First-principles data

| Formula | Space group | Case | Theory | Work function [eV] |
|---|---|---|---|---|
| hexagonal vanadium cobalt germanide (VCo6Ge6) | P6/mmm | (10-11) face, 3.7 Å thick film | DFT (PBEsol) | 4.64 |
| monoclinic potassium iridium oxide (K2IrO4) | C2/m | (001) face, 11.6 Å thick film | DFT (LDA) | 3.11 |
| monoclinic indium aluminum antimonide (InAlSb2) | Cm | (010) face, 8.4 Å thick film | DFT (PBEsol) | 4.37 |
| lithium iron lead oxide (LiFePb2O6) | - | thin (010)-oriented layer, ~8 Å thick, indexed on the ordered crystal's axes, outermost Pb replaced by Hf | DFT (LDA) | 5.31 |
| monoclinic Ca2 Cl3 O2(010) surface | C2/m | 4.0 Å thick film | hybrid DFT (HSE06) | 6.80 |
| monoclinic zirconium niobium carbide (Zr2Nb2C3) | C2/m | (001) face, 5.3 Å thick film | DFT (r2SCAN) | 3.63 |
| trigonal Co-Pt-Ni-Cu compound Co2PtNiCu4(11-20) surface | P3m1 | 3.8 Å thick film | DFT (PBEsol) | 4.79 |
| tetragonal Y-Ti-Ir compound YTi2Ir2(100) surface | I4/mmm | 8.4 Å thick film | DFT (r2SCAN) | 3.77 |
| Ru-Cu-Zn compound RuCuZn2 | - | thin (110)-oriented layer, ~8 Å thick | hybrid DFT (HSE06) | 4.53 |
| Fe-Ir-Pt compound FeIr2Pt | - | thin (100)-oriented layer, ~8 Å thick | DFT (PBEsol) | 5.32 |
| yttrium copper silicide (YCu2Si2) | - | thin (100)-oriented layer, ca. 8 Å thick, outermost copper exchanged for gold | DFT (LDA) | 4.45 |
| CoCuAl | P21/m | (100) surface, 7.7 Å film | DFT (LDA) | 4.38 |